DFT results

Compound  Symmetry  Case  Method  ω$_{p}$,intra [eV]
Na3Pd4As4  Pmmm  -  r²SCAN, from the optical spectrum  3.56
GaHgCa  P$\bar{6}$m2  -  r²SCAN, from the optical spectrum  5.44
PbHgCa  P6$_{3}$mc  -  r²SCAN, from the optical spectrum  2.29
Hg$_{3}$Mg$_{5}$  P6$_{3}$/mcm  -  r²SCAN, from the optical spectrum  5.35
PtCa$_{3}$  Cmcm  wavelength: 633, thickness: 10  r²SCAN, from the optical spectrum  2.55
NiPt$_{2}$Si  I4/mcm  -  r²SCAN, from the optical spectrum  1.65
YHfN2  R-3m  -  r²SCAN, from the optical spectrum  6.40
Cs$_{4}$Te$_{2}$Cl$_{3}$  I4/mmm  -  r²SCAN+rVV10, from the optical spectrum  3.94